rev-vdW-DF2 run on dissociation step *CH3C(C)CC(CH3)CO → *CH3C(C)CCCH3 + *CO on the (10-11) facet of Ru (remark: this method missed its lab check) finished: activation barrier from the adsorbed reactant = 1.06 eV
r2SCAN+rVV10//rev-vdW-DF2 run on the reaction BH2OC(CH3)(CHC(CH3)(O))* → BHOC(CH3)(CHC(CH3)(O))* + H* on Mo(111) (remark: the same calculation in rev-vdW-DF2 missed its lab check; the top lies below the separated reactants or products) finished: activation barrier from the adsorbed reactant = -0.01 eV, energy of the transition state relative to the gas-phase reactant = -3.49 eV
rev-vdW-DF2 run on dissociation of adsorbed SiHCl2 into adsorbed SiHCl and Cl on Cu(111) (remark: this method missed its lab check) finished: activation barrier from the adsorbed reactant = 0.26 eV
rev-vdW-DF2 run on SiH2Br* → SiHBr* + H* on the Si-terminated C54-TiSi2(111) surface (remark: this method missed its lab check) finished: activation barrier from the adsorbed reactant = 0.25 eV